Simulation summary

* Zn2Al3CrO8 [R-3m], ion: Cu, by: interstitial, directions: 1: a learned potential (on structures that it relaxed and DFT didn't) migration barrier for interstitial Cu along the easiest path, by a learned potential 0.473 eV